| Compound | Symmetry | Functional | Volume [Å³ per atom] |
|---|---|---|---|
| Fe1 Ni2 Pt1 | Cmcm | r²SCAN | 12 |